Computed values

r²SCAN predicts that Nb5O12 (I-4) has a largest atomic magnetic moment of 0.11 μ_B, a J_s of 0.05 T, a modulus of the electron spin polarization P(E_F) of 91 % and a lowest energy among non-FM spin configurations, referenced to FM of 18 meV per magnetic atom.
r²SCAN gives MgSeO3 (Pnma) a volumetric mass density of 4.42 g/cm3, an energy relative to the most stable decomposition products of 37 meV/atom and a cohesive energy of 4.31 eV per atom.
r2SCAN+rVV10 gives monoclinic B2CaH4O6 (C2/c) an E_f of -2.11 eV per atom.
a learned potential, on a structure that the potential relaxed and DFT didn't gives monoclinic Bi2O5Tc (C2/m) an equilibrium volume V_0 from ML force field relaxation only (no DFT relaxation) of 14.50 Å³/atom, a MLFF formation energy E_form of the MLFF-optimised structure without DFT re-optimisation of -1.290 eV per atom and a ΔE_MLIP vs. competing phases (MLIP-relaxed, not DFT-relaxed) of 27 meV/atom.
r²SCAN gives trigonal Ce2NpO6 (P-3m1) a B_0 of 199 GPa.
r²SCAN predicts that hexagonal GePd3Pt3Sn2 (P-62m) has a B_0 of 170 GPa.
r²SCAN predicts that tetragonal Mn2P2Sr (I4/mmm) has a cell volume per atom of 19.8 Å³/atom.
r²SCAN predicts that cubic H8Rh3 (Pm-3m) has a volumetric mass density of 7.11 g/cm3, an energy relative to the most stable decomposition products of -23 meV/atom, a cohesive energy of 3.21 eV per atom and an electronic DOS g(E_F) of 0.29 per eV per atom.
r2SCAN+rVV10 predicts that rhombohedral BF4Li (R-3) has a shear modulus of 22 GPa and a modulus of elasticity of 55 GPa.
GGA-PBE predicts that BeB2 (P63/mmc) has a cell volume per atom of 6.5 Å³/atom.
G₀W₀@r2SCAN, before the exciton gives monoclinic GeH3Rb (P21/m) a one-shot GW bandgap before subtracting the exciton binding energy of 4.47 eV.
GGA-PBE gives tetragonal O9Ta7Ti2 (P4/mmm) a volumetric mass density of 11.24 g/cm3, an energy relative to the most stable decomposition products of 49 meV/atom, a cohesive energy of 7.42 eV per atom and an electronic DOS g(E_F) of 0.26 per eV per atom.